Calculated properties

formula; case; theory; remark; log10 of the rate constant of crossing the barrier in s⁻¹ (from the start of the path, 100 °C); log10 of the rate constant of crossing the barrier in s⁻¹ (from the start of the path, 200 °C); log10 of the rate constant of crossing the barrier in s⁻¹ (from the start of the path, 300 °C); log10 of the rate constant of crossing the barrier in s⁻¹ (from the start of the path, 400 °C)
hydroxylated α-cristobalite SiO2(101) with 4.9 single silanols per nm²; "reaction O-V(NMe2)3* → O-VH(NMe2)2* + MeN=CH2 (β-hydride elimination; following O-H* + V(NMe2)4 → O-V(NMe2)3* + HNMe2; the grafted V is bonded to one O of the surface), 1.63 nm² cell"; transition-state theory on rev-vdW-DF2//r2SCAN+rVV10; "not checked against measurements; the products lie above the transition state; the reference surface isn't in its lowest form"; -15.1; -9.2; -5.4; -2.7